Simulation summary

tetragonal IrMnPt2 in P4/mmm, tetragonal
functional: PBEsol
electronic DOS in a window of about ±0.4 eV centered on the Fermi energy: 0.880 states/eV per atom
maximum site-projected spin moment: 3.422 μB

TiSi2C3 in Cm, neutral C vacancy (site 2 of 6), 48-atom cell
functional: evGW0@r2SCAN
calculated widest DOS gap near the Fermi level E_F: 0.673 eV
calculated energy gap between occupied and unoccupied states: 0.673 eV

monoclinic N7Sc5Y2(001) in C2/m, monoclinic, 14.3 Å thick film
functional: PBEsol
γ_surf: 1.9 J m⁻²

D022 Al3Nb in I4/mmm, tetragonal
functional: PBEsol+DMFT
largest long-lived d-shell local moment in the paramagnetic state: 0.000 μB
maximum equal-time d-shell moment: 1.700 μB

TaWS3Se in Cm, Sb substituting for Ta, 25% Sb
functional: r2SCAN+D3(BJ)
remark: doubtful: the average over energy may be far from the value at the Fermi level itself, and can even change the other way
electronic DOS in a window of about ±0.4 eV centered on the Fermi energy: 0.246 states/eV per atom

hexagonal NiSiZr(11-20) in P63mc, hexagonal, 4.0 Å thick film
functional: HSE06
ionization potential: 4.2 eV

trigonal Hf2S10TaZr2 in P-3m1, trigonal
functional: LDA
electronic DOS in a window of about ±0.4 eV centered on the Fermi energy: 0.204 states/eV per atom

cubic Al2CoRh(110) in Fm-3m, cubic, 4.1 Å thick film
functional: PBEsol
γ_surf: 2.3 J m⁻²

orthorhombic Ag2O3 in Fdd2, orthorhombic, substitutional vanadium impurity at the Ag site, substitution level 1/12
functional: PBEsol
energy of substitution: -7.0 eV

monoclinic Mg4MnNi7 in P2/m, monoclinic, long dopant–dopant distance
functional: PBEsol+DMFT
largest long-lived d-shell local moment in the paramagnetic state: 3.193 μB
maximum equal-time d-shell moment: 3.394 μB

double perovskite Ba2CaO6W(110) in Fm-3m, cubic, 8.9 Å thick film
functional: r2SCAN+rVV10
ionization potential: 5.5 eV

tetragonal F8Fe2Mn in I-42m, tetragonal
functional: HSE06
remark: not the ground state
maximum site-projected spin moment: 4.475 μB

Ti2PtSe6 in P-31m
functional: r2SCAN
remark: doubtful: the gap is so narrow that the bands may be inverted
effective mass of electrons: 1.14 m₀

CoSn4 in P4/nbm, (100) surface, 6.2 Å film
functional: HSE06
electronic DOS in a window of about ±0.2 eV centered on the Fermi energy: 0.231 states/eV per atom
near-E_F spin polarization: -21.03 %
maximum site-projected spin moment: 1.583 μB

V3Se4 in C2/m, (110) surface, 6.4 Å film
functional: PBEsol
remark: not the ground state
magnetic moment per atom: 0.4 μB/atom

rutile F2Ni, substitutional Cu impurity at the Ni site (Cu_Ni), substitution level 1/8
functional: r2SCAN+rVV10
energy of substitution: 1.4 eV

Hf3Ta2NbC6 in P-3m1, Sc substituting for Hf (site 2 of 2), 1 in 9
functional: vdW-DF2
remark: doubtful
energy of substitution: -0.1 eV

tetragonal Fe2PdPtSi2 in P4mm, tetragonal, substitutional Zn impurity at the Fe site (Zn_Fe), substitution level 1/8
functional: PBEsol
electronic DOS in a window of about ±0.4 eV centered on the Fermi energy: 0.660 states/eV per atom
near-E_F spin polarization: -64.30 %
net spin magnetic moment per cell: 10.69 μB
maximum site-projected spin moment: 1.969 μB

triclinic BiHg5Te6 in P1, triclinic, pair in the close arrangement
functional: PBEsol
shortest Bi···Bi pair distance d_min: 4.438 Å

Ca2GaBi4 in I4/mmm, neutral Bi-on-Ca antisite, 28-atom cell, from the pure elements
functional: PET-MAD-S 1.6 (machine-learned potential)
formation enthalpy: 3.1 eV

rhombohedral Pd2Te3 in R-3m, rhombohedral, neutral missing Pd atom (V_Pd), calculated in a cell of 35 atoms
functional: HSE06
electronic DOS in a window of about ±0.4 eV centered on the Fermi energy: 0.458 states/eV per atom

monoclinic ordered Mg0.125Zn0.875S0.125Se0.875 in Cm, monoclinic, substitutional Cu impurity at the Zn site (Cu_Zn) (site 5 of 5), 14.3% Cu-doped
functional: rMS-RPBEl
remark: doubtful
net spin magnetic moment per cell: 0.438 μB
maximum site-projected spin moment: 0.155 μB

potarite (PdHg) in P4/mmm
functional: mBEEF
electronic DOS in a window of about ±0.4 eV centered on the Fermi energy: 0.282 states/eV per atom

Co2RhNi2Al5 in Amm2
functional: PBEsol
calculated energy gap: 0.0 eV